First-principles data

Q: What does r²SCAN give for Ce4Si2O7Se3 in No. 141?
A: The shortest Si–O distance is 1.63 Å, the shortest Ce–O distance is 2.40 Å and the shortest Ce–Se distance is 2.97 Å.

Q: What does r²SCAN give for Zr2NiPdCu2In2 in No. 115?
A: The shortest Zr–Cu distance is 2.74 Å, the shortest Zr–Ni distance is 2.74 Å, the shortest Cu–In distance is 2.75 Å, the shortest Ni–In distance is 2.75 Å and the shortest Pd–In distance is 2.80 Å.